Task: estimate the r²SCAN result for a (110)-oriented surface of NiCu2Al3 [P4/mmm] (10.4 Å film).
Answer: work function 4.7 eV

Task: estimate the HSE result for a (110)-oriented surface of RhCo [P4mm] (7.4 Å film) (remark: doubtful: the k-mesh, or the interpolation on it, may be too coarse).
Answer: work function 4.4 eV

Q: What does GGA-PBEsol give for a (101)-oriented surface of La3ZnIn2 [P4/mmm] (10.8 Å film)?
A: The work function is 3.2 eV.

Task: estimate the HSEsol result for a (110)-oriented surface of Ti5Rh4Pt [P4/mmm] (6.1 Å film).
Answer: work function 4.4 eV

Task: estimate the v2-sregTM result for a thin film exposing the (100) face of MoAl (about 8 Å thick).
Answer: work function 4.2 eV

Task: estimate the DFT-LDA result for the (100) surface of Pd7AlGe2 [I4/mmm] (8.0 Å film).
Answer: work function 4.9 eV

Task: estimate the r2SCAN+SOC result for a (001)-oriented surface of CaIn2Ir4Sn4 [I-42m] (4.8 Å film).
Answer: work function 4.6 eV

Task: estimate the r²SCAN result for a thin film exposing the (100) face of LaIrGeN (about 10 Å thick (on the ordered crystal's own axes), with Pd for the outermost Ir).
Answer: work function 2.9 eV

Q: What does r²SCAN give for a (010)-oriented surface of Sr2CaAu [Pnma] (10.3 Å film)?
A: The work function is 2.6 eV.

Q: What does HSE give for a (100)-oriented surface of LaMnFeSi2 [I-4m2] (4.0 Å film)?
A: The work function is 3.4 eV.

Q: What does r²SCAN give for a (101)-oriented surface of V4Ru4Ir5 [I4/m] (10.5 Å film)?
A: The work function is 4.6 eV.

Q: What does r2SCAN+SOC give for a (110)-oriented surface of Ba3Au2Ge4 [C2/m] (8.3 Å film)?
A: The work function is 3.0 eV.

Task: estimate the GGA-PBEsol result for a (110)-oriented surface of full-Heusler ZrNi2Ga (10.7 Å film).
Answer: work function 3.9 eV

Task: estimate the r²SCAN result for the (001) surface of AuCu2 [I41/amd] (17.2 Å film).
Answer: work function 4.8 eV

Q: What does GGA-PBEsol give for a (10-10)-oriented surface of Ti3Co2Cu [P-3m1] (14.5 Å film)?
A: The work function is 3.9 eV.

Task: estimate the r²SCAN result for a (110)-oriented surface of TaRu3Ge2 [P4/mmm] (8.5 Å film).
Answer: work function 4.6 eV

Q: What does r²SCAN give for a thin film exposing the (10-10) face of copper diselenide (about 10 Å thick)?
A: The work function is 5.2 eV.

Task: estimate the WC result for the (001) surface of Cu2Al [Cmcm] (6.4 Å film).
Answer: work function 4.6 eV

Q: What does r2SCAN+SOC give for a (110)-oriented surface of Zr4WZn3 [P4/mmm] (11.8 Å film)?
A: The work function is 4.2 eV.

Q: What does WC give for a (11-20)-oriented surface of NiAs-type titanium monoselenide [P6_3/mmc] (8.4 Å film)?
A: The work function is 3.8 eV.

Q: What does GGA-PBEsol give for a (100)-oriented surface of Cu2GeSe2Te [Imm2] (8.1 Å film)?
A: The work function is 5.0 eV.

Q: What does PBEsol+SOC give for the (11-20) surface of Ru2CoNi [P-6m2] (3.9 Å film)?
A: The work function is 4.5 eV.

Q: What does HSE give for the (0001) surface of NbNi3 [R-3m] (19.2 Å film)?
A: The work function is 4.9 eV.

Task: estimate the HSE result for a (101)-oriented surface of Y5RuIr4 [P4/mmm] (13.3 Å film).
Answer: work function 3.3 eV

Task: estimate the r2SCAN+rVV10+SOC result for a 2D slab of Nb2WS6 [C2/m] (1 layer).
Answer: work function 5.7 eV

Q: What does GGA-PBEsol give for the (110) surface of MnAu2Zn [Fm-3m] (8.9 Å film)?
A: The work function is 4.7 eV.

Q: What does mBEEF give for a (10-11)-oriented surface of In6Al7 [R-3m] (9.5 Å film)?
A: The work function is 4.2 eV.

Q: What does GGA-PBEsol give for a (100)-oriented surface of CoAu2Zn5 [I4/mmm] (5.9 Å film)?
A: The work function is 4.7 eV.

Q: What does BLYP give for a (100)-oriented surface of Sr6MgAg [I4/mmm] (5.7 Å film)?
A: The work function is 1.0 eV.

Q: What does r²SCAN give for a (001)-oriented surface of Pd8AuZn2 [C2/m] (11.8 Å film)?
A: The work function is 4.7 eV.

Task: estimate the r²SCAN result for a (10-10)-oriented surface of Ti3Co2Al3 [P-62m] (5.8 Å film).
Answer: work function 4.1 eV

Q: What does optB88-vdW give for a (10-10)-oriented surface of In3Ga4Ge2 [P-62m] (18.8 Å film)?
A: The work function is 4.0 eV.